Computed values

compound; space group; case; theory; remark; result
CaCo2PSi; I4mm; Fe_Co center, 1 out of 10; HSE06 hybrid DFT; doubtful: it includes the strain energy of another functional's geometry; substitution energy E_sub 0.8 eV
ordered Al0.5In0.5Se; Cm; -; r2SCAN+D4; doubtful: it includes the strain energy of another functional's geometry; mixing enthalpy with respect to R3m InSe and R3m AlSe -21.63 meV per atom
Al5CoHf; P4/mmm; neutral V_Al center (11-fold site), pure-element reservoirs, 28-atom supercell; PET-OMat-S (machine-learned potential); -; E_form 1.9 eV
LiO2; Pbca; (001) surface, 11.0 Å film; r2SCAN meta-GGA; -; IP 5.2 eV
HfNiAuAl; P-3m1; -; HSE06 hybrid DFT; -; electronic DOS in a window of about ±0.2 eV centered on the Fermi energy 0.353 states/eV per atom
Al2Ga3N8Sc3; Cmm2; neutral V_Ga center (site 2 of 2), pure-element reservoirs, 32-atom supercell; MACE-MPA-0 (machine-learned potential); -; E_form 6.3 eV
H3Li3N2; Pm; neutral V_N center (4-fold site), pure-element reservoirs, 32-atom supercell; r2SCAN meta-GGA; doubtful; E_form 3.3 eV
LaNi3Pt2; P6/mmm; -; r2SCAN meta-GGA; -; bulk modulus K 159 GPa
(110)-oriented CdMgSSe surface; P4/mmm; thickness t = 10.9 Å; HISS; -; calculated direct band gap 2.211 eV
Co2CrGa; Fm-3m; -; DFT (PBEsol); -; "electronic DOS in a window of about ±0.4 eV centered on the Fermi energy 0.973 states/eV per atom; spin polarisation of the electronic states near the Fermi level 82.57 %; largest on-site spin moment 1.499 Bohr magnetons"
MnZn2WO6; R3; Cd substituting for Mn, 1 in 4; r2SCAN+rVV10; not the ground state; "calculated largest energy gap near the Fermi level 1.475 eV; calculated electronic gap between occupied and empty levels 1.475 eV"
LaMg2Zn2; -; (100) slab, about 9 Å thick, orientation given in the ordered crystal's axes, with cerium in place of the outermost lanthanum; DFT (PBEsol); -; net spin moment 0.1 μ_B/atom
Ba2AuP; R3m; (11-20) surface, 9.1 Å film; DFT-LDA; doubtful: it includes the strain energy of another functional's geometry; surface formation energy 0.4 J/m²
(010)-oriented AuGaTe3 surface; P-1; thickness t = 12.8 Å; mBEEF; doubtful: it includes the strain energy of another functional's geometry; surface formation energy 0.1 J/m²
Zr2Cu2GeSiP2; P-4m2; -; r2SCAN meta-GGA; -; "unit cell dimension a 3.607 Å; length of lattice vector c 9.493 Å"
(010)-oriented Ge3Mn2PdSc3 surface; Amm2; thickness t = 11.3 Å; HSE06 hybrid DFT; "not the ground state; doubtful: it includes the strain energy of another functional's geometry"; surface formation energy 1.7 J/m²
AlO3Si; -; (10-10) slab, about 8 Å thick, orientation given in the ordered crystal's axes, with selenium in place of the outermost oxygen; rVV10; -; IP 4.9 eV
lithium tetracyanoborate; P-43m, #215; Zn on the B site, 1-in-4 replacement; DD-r2SCANH; -; "total spin magnetic moment of the cell 1 Bohr magnetons; largest on-site spin moment 0.102 Bohr magnetons"
At2Cd; P-3m1; two-dimensional (2D) nanosheet, 1L nanosheet; HLE16; -; EA 4.6 eV
(11-20)-oriented CdHg3MgS5 surface; R3m; thickness t = 8.3 Å; HSEsol; -; calculated VBM–CBM gap 2.1 eV
RuSiY; P4/nmm; -; DFT (PBEsol); -; formation enthalpy -0.9 eV/atom
Ag5Se4Sr; Immm; neutral V_Se center (6-fold site), 30-atom simulation cell; DFT (PBEsol); -; "average outward displacement of the defect's nearest neighbors -0.304 Å; maximum change in position of a host atom 0.596 Å"
Cd2Cs3Pb2Rb; Pm; neutral Pb_Cd center, pure-element reservoirs, 32-atom supercell; DFT-LDA; doubtful: it includes the strain energy of another functional's geometry; E_form 0.0 eV
(11-20)-oriented PtRu6 surface; R-3m; thickness t = 5.4 Å; r2SCAN meta-GGA; -; electron work function 4.7 eV